First-principles data

[ωB97M-V/SMD//B3LYP-D4 with no outer waters] [In(CH2N5)2(OH)(H2O)3] species in an aqueous medium, distorted octahedral, singlet, ligand bound by 2 ring N; ligand, in any protonation state: 5-aminotetrazolate: intrinsic atomic orbital charge on In = 1.52 e, mean intrinsic atomic orbital charge per 5-aminotetrazolate ligand = -0.62 e, intrinsic atomic orbital charge on the hydroxide ligand = -0.61 e, mean intrinsic atomic orbital charge per water ligand = 0.11 e, intrinsic atomic orbital charge on the most positive H = 0.433 e